Calculated properties

Cl6CrCu2 (R3)
functional: rev-vdW-DF2
near-Fermi-level density of states (DOS, window half-width ≈ 0.2 eV): 0.830 states/eV per atom
spin polarisation near the Fermi level: 90.55 %
maximum local spin moment: 2.566 μ_B

Ir5MoNbRu (Pmm2)
functional: r2SCAN meta-GGA
near-Fermi-level density of states (DOS, window half-width ≈ 0.2 eV): 0.458 states/eV per atom

Mo2NiPt (Pmm2)
functional: DFT-LDA
near-Fermi-level density of states (DOS, window half-width ≈ 0.2 eV): 0.816 states/eV per atom
mean Fermi velocity ⟨vF⟩: 3.335 10⁵ m/s

Al3FeRh2 (P4/mmm)
functional: vdW-DF-cx
near-Fermi-level density of states (DOS, window half-width ≈ 0.2 eV): 0.548 states/eV per atom

GeRu (C2/m), lattice parameters set to CoGe values
functional: r2SCAN meta-GGA
near-Fermi-level density of states (DOS, window half-width ≈ 0.2 eV): 0.671 states/eV per atom

HfSe4W (P2/m), (001) plane strained biaxially by +2.25%, remaining dimensions unchanged
functional: TASK
near-Fermi-level density of states (DOS, window half-width ≈ 0.2 eV): 0.561 states/eV per atom

CoGeNi (P63/mmc)
functional: DFT-LDA
near-Fermi-level density of states (DOS, window half-width ≈ 0.2 eV): 0.800 states/eV per atom

Ge3Hf4SiTi2 (Amm2), uniaxial strain ∥ [100]: +1.2%
functional: BLYP
near-Fermi-level density of states (DOS, window half-width ≈ 0.2 eV): 0.946 states/eV per atom

AsLa4SnTe2 (P2/m)
functional: r2SCAN meta-GGA
near-Fermi-level density of states (DOS, window half-width ≈ 0.2 eV): 0.335 states/eV per atom
polycrystalline shear modulus in the Voigt-Reuss-Hill approximation: 32.43 GPa
Hill Young's modulus EH: 81.61 GPa
polycrystalline Poisson's ratio ν (Hill average): 0.258
polycrystalline longitudinal sound velocity: 4.013 km s⁻¹
polycrystalline transverse sound velocity: 2.291 km s⁻¹

In2Pd3 (Fddd)
functional: AM05
near-Fermi-level density of states (DOS, window half-width ≈ 0.2 eV): 0.369 states/eV per atom

MoNbSe4 (Cmm2)
functional: rev-vdW-DF2
near-Fermi-level density of states (DOS, window half-width ≈ 0.2 eV): 0.624 states/eV per atom

HfTa4W5 (P4/mmm), sheared by +3.6% between the [100] and [001] axes
functional: AM05
near-Fermi-level density of states (DOS, window half-width ≈ 0.2 eV): 0.898 states/eV per atom

Al5FeTi4 (P4/mmm)
functional: MN15-L
near-Fermi-level density of states (DOS, window half-width ≈ 0.2 eV): 0.717 states/eV per atom

C4GeNb2Ti (P3m1), lattice parameters set to Nb2TiSiC4 values
functional: HSEsol+SOC
near-Fermi-level density of states (DOS, window half-width ≈ 0.2 eV): 0.251 states/eV per atom

IrLaSn2 (Cmcm), lattice parameters set to LaIrGa2 values
functional: r2SCAN meta-GGA
near-Fermi-level density of states (DOS, window half-width ≈ 0.2 eV): 0.372 states/eV per atom

NiSiV (P-62m)
functional: rSCAN
remark: not the ground state
near-Fermi-level density of states (DOS, window half-width ≈ 0.2 eV): 0.484 states/eV per atom
spin polarisation near the Fermi level: 8.57 %
maximum local spin moment: 1.318 μ_B